1. Ba3AgSb2O9 in P-3m1: r²SCAN elastic shear modulus 50.7 GPa, Young's modulus E 135 GPa, Poisson coefficient 0.33, density 6.98 g/cm³, bulk modulus −V(∂P/∂V) 131 GPa, AU 0.98
2. LaPdPtGe2 in P4/nmm: r²SCAN elastic shear modulus 44.7 GPa, Young's modulus E 120 GPa, Poisson coefficient 0.34, density 9.99 g/cm³, bulk modulus −V(∂P/∂V) 128 GPa, AU 0.45